First-principles data

formula  system  method  remark  theoretical direct gap Eg,dir [eV]
zircon-type ytterbium orthoarsenate  -1.5% strain applied along the [001] axis  HSE12  4f levels left out  6.654